Task: estimate the PBEsol result for K2Li2HfS4 (C2/m) (on the lattice of K2Li2HfSe4).
Answer: incompressibility 20 GPa

Task: estimate the PET-OMat-S (machine-learned potential) result for ordered BeGe0.5Si0.5As2 (I-4, tetragonal).
Answer: incompressibility 72 GPa

Task: estimate the MACE-MPA-0 (machine-learned potential) result for Cs2NiF4 (I4/mmm, tetragonal).
Answer: incompressibility 36 GPa

Task: estimate the PET-OMat-S (machine-learned potential) result for ordered In0.5Ga0.5P0.25Sb0.75 (P-4m2, tetragonal) (same cell size and shape as In2Al2PSb3).
Answer: incompressibility 44 GPa